First-principles data

crystal, symmetry, theory, remark, formation energy [eV atom⁻¹], experiment
MoTi4C4, I4/m, r²SCAN, -, -0.86, -
AuSrP, I-4m2, HSE06, doubtful: it includes the strain energy of another functional's geometry, -0.88, -
Sn6CuAu2Ni3, P-31m, N12, doubtful: it includes the strain energy of another functional's geometry, -0.25, -
W2Ta5CN6, P3m1, MACE-MPA-0 (machine-learned potential), -, -0.70, -
AlTiBr6, R-3, PBEsol, -, -1.21, -
Hf3S5Se, Cm, r²SCAN+rVV10, doubtful: it includes the strain energy of another functional's geometry, -1.83, -
Al2CuCo2, I4/mmm, r²SCAN, doubtful: it includes the strain energy of another functional's geometry, -0.27, -
NbTaVC3, P3m1, r²SCAN, -, -0.64, -
CuAg2Mg, I-4m2, LDA, doubtful: it includes the strain energy of another functional's geometry, -0.09, -
Mo3SeS3Te2, Cm, r²SCAN+rVV10, -, -0.72, -
Au2Pd6Zr, C2/m, SevenNet-0 (machine-learned potential), -, -0.41, -
Fe2YO6, P-31m, r²SCAN-L, doubtful: it includes the strain energy of another functional's geometry, -2.05, -
Pt5Mg2As2, P4/mmm, HSE06, doubtful: it includes the strain energy of another functional's geometry, -0.63, -
SnSi3C, Imm2, HSE06, doubtful: it includes the strain energy of another functional's geometry, 0.41, -
Ni3Co3Mn, P63/m, SevenNet-0 (machine-learned potential), -, 0.00, -
TlAl3Ni6Y2, C2/m, PET-OMat-S (machine-learned potential), -, -0.45, -
Pt2Nb, I4/mmm, HSE06, doubtful: it includes the strain energy of another functional's geometry, -0.85, -
SnCd4Se5, I4/mmm, PBEsol, -, -0.47, -
Sc6As2SeS3, C2, BEEF-vdW, -, -1.68, -
Pb2CdBeAs4, I-42m, PBEsol, -, 0.04, -
Sn2Pd3Au2, C2/m, r²SCAN+SOC, doubtful: it includes the strain energy of another functional's geometry, -0.30, -
MgN6, Fddd, LDA, doubtful: it includes the strain energy of another functional's geometry, -0.18, -
AlAu, Pnma, r²SCAN+SOC, -, -0.44, AlAu (phase not stated): formation enthalpy -18.5 kcal/mol (298 K)
B5As3Sb2, C2, r²SCAN, -, 0.10, -
NiPdY4, C2/c, PBEsol, -, -0.38, -
In2Ba3Ge4, C2/m, HSE06, doubtful: it includes the strain energy of another functional's geometry, -0.54, -
ordered Ba0.5Sr0.5Cd1.5Hg0.5, R3m, rMS-RPBEl, doubtful: it includes the strain energy of another functional's geometry, -0.34, -
CuCdGaS3, Cm, OFR2, doubtful: it includes the strain energy of another functional's geometry, -0.66, -
Hf3S5Te, P31m, mBEEF, doubtful: it includes the strain energy of another functional's geometry, -1.57, -
SnGeSeTe, R3m, LAK, doubtful: it includes the strain energy of another functional's geometry, -0.12, -
VZrHf2N4, R3m, r²SCAN, -, -1.68, -
AgBF5, P4/n, SCAN, doubtful: it includes the strain energy of another functional's geometry, -2.32, -